| compound | symmetry | system | theory | work function [eV] |
|---|---|---|---|---|
| Y5CuTe4 | I4/m | (310) surface | r2SCAN+rVV10 | 3.26 |
| ScGe2 (scandium digermanide) | #63 | (021) facet | r2SCAN+rVV10 | 4.76 |
| CaNbO3 | Pnma | (001) surface | DFT (r2SCAN) | 2.81 |
| ScNi | Pm-3m | (111) surface, no spin | DFT (r2SCAN) | 3.31 |
| NaCo2Al9 | P6/mmm | (11-20) surface, no spin | DFT (r2SCAN) | 4.05 |
| BaAu3Bi3 | P63/m | (0001) surface | DFT (r2SCAN) | 3.67 |
| ZrCu6Si2 | P4/mmm | (111) surface | DFT (r2SCAN) | 4.40 |
| NaPd2(111) surface | #227 | - | DFT (r2SCAN) | 3.23 |